Calculated properties

- FeNi2Pt in No. 123, neutral Pt vacancy defect (Vac_Pt), 32-atom cell, μ_i = μ_i(pure element): BEEF-vdW (remark: doubtful: it includes the strain energy of another functional's geometry) energy of formation 1.93 eV
- Ir2PbY5 in No. 69, neutral Ir vacancy defect (Vac_Ir) (site 2 of 2), 32-atom cell, μ_i = μ_i(pure element): GGA-PBEsol energy of formation 2.21 eV
- Sn2Si4C5Ge in P2, neutral C-on-Ge antisite, 48-atom cell, from the pure elements: r2SCAN meta-GGA energy of formation -1.96 eV
- ordered In0.25Ga0.625Al0.125P in No. 156, neutral In antisite on the Ga site (In_Ga) (site 3 of 5), 48-atom cell, μ_i = μ_i(pure element): PET-OMat-S (machine-learned potential) energy of formation 0.39 eV